Simulation summary

crystal; symmetry; case; theory; remark; result
Ca3La4; -; slab model of the (101) surface, ~11 Å thick ({771} of the parent cubic lattice), outermost Ca replaced by Sr; PBEsol; -; "mean nearest-neighbour (NN) spacing 3.536 Å; height difference Δz between the highest and lowest atoms 10.08 Å; separation between a replacement atom and the closest atom in the rest of the thin film 3.782 Å"
MnFe3B4; Pmm2; neutral Mn-on-Fe antisite (site 2 of 3), 32-atom cell, from the pure elements; r2SCAN; -; formation enthalpy -0.5 eV
La3Au2Si4; C2/m; (010)-oriented surface, 8.5 Å thick layer; PET-MAD-S 1.6 (machine-learned potential); -; surface formation energy 1.2 J/m²
Mo3Re2S7Te3; Cm; neutral sulfur-on-molybdenum antisite defect (next to 6 S), 30-atom cell, μi = μi(pure element); r2SCAN-L; doubtful: it includes the strain energy of another functional's geometry; formation enthalpy 5.8 eV
NbVCrCo; I4/mmm; -; PBEsol; -; net spin moment 0.2 μB/atom
Ti3Au4Al; I4/mmm; (100)-oriented surface, 8.8 Å thick layer; PET-OMat-S (machine-learned potential); -; surface formation energy 1.3 J/m²
Cd6ZnS4Se3; R3m; sulfur-site antimony (site 3 of 4), sublattice concentration 1/12; r2SCAN; doubtful: two programs disagree under PBEsol; net magnetic moment of the simulation cell (spin only) 1 Bohr magnetons
LaPd9In2; P4/mmm; neutral palladium vacancy (site 1 of 4), 24-atom cell, μi = μi(pure element); PBEsol; -; formation enthalpy 1.3 eV
Ag4In; R-3m; (10-11) surface, 7.7 Å film; r2SCAN; -; workfunction 4.0 eV
MgZnHfO4; Imma; -; DD-RSH-CAM; -; "calculated maximum gap around the Fermi energy 6.725 eV; calculated E_LUMO − E_HOMO 6.725 eV"
WMo3Ru4; P-6m2; -; OFR2; -; density of states within about 0.2 eV of the Fermi energy 0.885 states/eV per atom
La2WMoC3; Cm; (010) surface, 8.5 Å film; r2SCAN; -; workfunction 2.8 eV
VMoO5; P4/n; molybdenum-site tungsten, sublattice concentration 1/4; OFR2; doubtful: it includes the strain energy of another functional's geometry; substitution energy -0.3 eV
alpha-Sr2VO4; I4/mmm; -; rev-vdW-DF2; doubtful: it includes the strain energy of another functional's geometry; E_f -3.0 eV atom⁻¹
Na2LiRhH6; Fm-3m; (110)-oriented surface, 7.6 Å thick layer; HSE06; -; electron affinity 2.3 eV
Fe8Al3; R-3m; (10-11)-oriented surface, 3.4 Å thick layer; PBEsol; -; "mean nearest-neighbour (NN) spacing 2.307 Å; film thickness measured between the outermost atomic centers 2.943 Å; shortest interatomic contact 2.188 Å"